Computed values

r2SCAN run on MoNiP (P-62m), point defect V_Ni⁰, under nickel-rich conditions finished: E_f (unrelaxed) = 1.05 eV, Δμ_tot = 0.0 μB
r2SCAN run on rocksalt magnesium monosulfide, (1 1 0)-oriented surface, terminated by a half-occupied layer of MgS, with MgS beneath finished: shift of the outer Mg atoms toward the vacuum, relative to the slab midplane = -0.33 Å, shift of the outer S atoms toward the vacuum, relative to the slab midplane = -0.02 Å
r2SCAN run on hexagonal close-packed titanium, (0001)-oriented surface, Ti-terminated, with Ti beneath finished: directionally averaged tensile surface stress = 0.5 N/m
r2SCAN run on LaBiO4 (C2/c), neutral O vacancy, site 8f at 0.16 0.29 0.66, O-rich finished: E_f (unrelaxed) = 2.28 eV, Δμ_tot = 0.0 μB